Calculated properties

Calculations on delta-WN (biaxial ε_∥ = +3%, (0001) plane) with PBEsol yield a unit-cell parameter a of 2.933 Å, a c lattice constant of 2.817 Å, a density of 15.66 g cm⁻³, a mean NN distance of 2.202 Å, a minimum first-shell coordination distance d_min of N of 2.202 Å and a maximum first-shell N–neighbour separation r_max of 2.202 Å. When WN (hexagonal, WC type (Bh), P-6m2) is measured, a = 2.893, c = 2.826 Å (possibly oxygen-containing). When unstrained WN (hexagonal, P-6m2) is measured, the density is 15940 kg/m³.

With PBE+D3(BJ), we obtain for ZrHfS2Se2 (Pm) a unit-cell parameter a of 5.903 Å, a unit-cell parameter b of 3.677 Å, a c lattice constant of 6.354 Å, a density of 5.921 g cm⁻³, a mean NN distance of 2.581 Å and a β (conventional cell) of 90.05 deg.

Calculations on ZrSnSe4 (I-4) (biaxial ε_∥ = +3%, (001) plane) with r2SCAN yield a unit-cell parameter a of 6.202 Å, a c lattice constant of 10.54 Å, a density of 4.306 g cm⁻³, a mean NN distance of 2.547 Å, a minimum first-shell coordination distance d_min of Se of 2.546 Å and a maximum first-shell Se–neighbour separation r_max of 2.552 Å.

Calculations on AlGa2InAs4 (Pm) (ε_[010] = +0.8%, uniaxial) with PBEsol yield a unit-cell parameter a of 5.735 Å, a unit-cell parameter b of 4.112 Å, a c lattice constant of 8.177 Å, a density of 5.002 g cm⁻³, a mean NN distance of 2.474 Å and a minimum first-shell coordination distance d_min of As of 2.444 Å.

Calculations on Pb4MnS2Te3 (C2/m) (+3% biaxial strain in the (001) plane) with PBEsol yield a unit-cell parameter a of 13.89 Å, a unit-cell parameter b of 6.326 Å, a c lattice constant of 9.585 Å, a density of 7.472 g cm⁻³, a mean NN distance of 2.795 Å and a minimum first-shell coordination distance d_min of Mn of 2.554 Å.

Calculations on PtTiTe4 (P2/m) with PBE+D3(BJ) yield a unit-cell parameter a of 5.816 Å, a unit-cell parameter b of 3.916 Å, a c lattice constant of 6.704 Å, a density of 8.194 g cm⁻³, a mean NN distance of 2.723 Å and a β (conventional cell) of 90.55 deg.

With PBE, we obtain for Al7As4Sb3 (R3m) a unit-cell parameter a of 4.206 Å, a c lattice constant of 72.22 Å, a density of 3.845 g cm⁻³, a mean NN distance of 2.536 Å, a minimum first-shell coordination distance d_min of Al of 2.486 Å and a maximum first-shell Al–neighbour separation r_max of 2.688 Å.

With PBE, we obtain for AlIn2PAs2 (Cm) a unit-cell parameter a of 13.92 Å, a unit-cell parameter b of 4.210 Å, a c lattice constant of 5.957 Å, a density of 4.597 g cm⁻³, a mean NN distance of 2.486 Å and a β (conventional cell) of 115.2 deg.